Calculated properties

With HSE, we obtain for La4PSb2As (space group Cmmm) a computed electronic band gap of 0.00 eV.
With HSE, we obtain for the point defect Ge_Sc in thortveitite (scandium pyrosilicate) (space group C2/m) (1 in 6) a computed largest energy gap near the Fermi level of 2.761 eV, a computed HOMO-LUMO gap of 1.573 eV, a M_tot per cell of 1 μB and a maximum local spin moment of 0.385 μB.
With GGA-PBEsol, we obtain for the (100) surface of Cs2CuAuI6 (space group I4/mmm) (4.0 Å film) a work function of 4.76 eV.
With r2SCAN+rVV10, we obtain for the point defect Ti_Mo in WMoRuNi (space group Pmm2) (1 in 8) a density of states within about 0.4 eV of the Fermi energy of 0.901 states/eV per atom.
With HSE06+D3, we obtain for a free-standing 2D crystal of Hf2PtSe3Te3 (space group Cm) (2 layers) (remark: doubtful: the cells may differ in a second way, such as a distortion that only some of them made, so their differences needn't come from the stated change) an E_vac − E_VBM of 5.05 eV.
With HSE, we obtain for the neutral point defect Te_Cd (site 5 of 7) in Cd7STe6 (space group R3m) (42-atom cell, from the pure elements) an energy of formation of 2.59 eV.
With optPBE-vdW, we obtain for Hf2Ta2CN3 (space group P-3m1) a density of states within about 0.4 eV of the Fermi energy of 0.318 states/eV per atom.
Calculations on a free-standing 2D crystal of WMoSe2Te2 (space group C2/m) (1 layer) with HSE06+D3 yield a cleavage energy Ecl of 0.36 J/m².
Calculations on a (010) slab of Sc6GeSe2S3 (space group C2/m) (5.6 Å film) with r²SCAN yield a surface energy γ of 0.97 J/m².
Calculations on RbKCdO2 (space group I4mm) with r²SCAN yield an atomic volume of 23.0 Å^3/atom.
With r²SCAN, we obtain for the (10-10) surface of Y3RhGa3Sn2 (space group P-62m) (18.6 Å film) a work function of 3.50 eV.
Calculations on Zr3RhCo2Ga3 (space group P-62m) with HSE yield a computed electronic band gap of 0.00 eV.
With HSE, we obtain for the point defect In_Bi in PtPb3Bi (space group P42/mnm) (1 in 8) a density of states within about 0.4 eV of the Fermi energy of 0.355 states/eV per atom.
With vdW-DF-cx, we obtain for MnRhNiAl (space group F-43m) a magnetization M of 1.08 μB/atom.
With optB88-vdW, we obtain for TaSn3SSe7 (space group Pm) a density of states within about 0.4 eV of the Fermi energy of 0.209 states/eV per atom.
With PET-MAD-S 1.6 (machine-learned potential), we obtain for a (100) slab of Ir3CuZn4 (space group I4/mmm) (8.4 Å film) a surface energy γ of 1.77 J/m².
With GGA-PBEsol, we obtain for a film with its surfaces parallel to the (001) planes of TaRh (about 11 Å thick ({0001} on the underlying hexagonal axes), with Ir for the outermost Rh) a computed electronic band gap of 0.00 eV.
With HSE, we obtain for a (010) slab of SrPd2Al (space group Pmmn) (10.3 Å film) (remark: doubtful: it includes the strain energy of another functional's geometry) a surface energy γ of 1.04 J/m².
With GGA-PBEsol, we obtain for a (10-10) slab of RhNiP (space group P-62m) (15.3 Å film) a work function of 5.02 eV.
With HSE06+D3, we obtain for Bi2SSeTe (space group P21/m) an average distance from Bi to the nearest atom of 2.711 angstrom.
Calculations on a film with its surfaces parallel to the (001) planes of sodium monophosphide (NaP) (about 10 Å thick, with Cs for the outermost Na) with LDA yield an EA of 0.97 eV.
With BEEF-vdW, we obtain for a free-standing 2D crystal of BiIn2Sb3Te9 (space group Cm) (1 layer) an EA of 4.88 eV.
With rev-vdW-DF2, we obtain for LaNbMnGe2 (space group I-4m2) (remark: doubtful: it includes the strain energy of another functional's geometry) a formation energy per atom of -0.48 eV per atom.
Calculations on the (11-20) surface of LaPdAuAg (space group R3m) (4.6 Å film) with r²SCAN (remark: doubtful) yield a work function of 4.07 eV.